Compound & Symmetry & Theory & Formation energy [eV per atom] \\
\hline
Ba6BiSb2Br3 & C2/m & DFT-PBEsol & -1.6 \\
V$_{2}$NiSi$_{2}$ & Immm & DFT (LDA) & -0.6 \\
CuTi2As3 & P-4m2 & WC & -0.6 \\
Ga$_{6}$P$_{3}$As$_{2}$Sb & Pmm2 & DFT-r2SCAN & -0.4 \\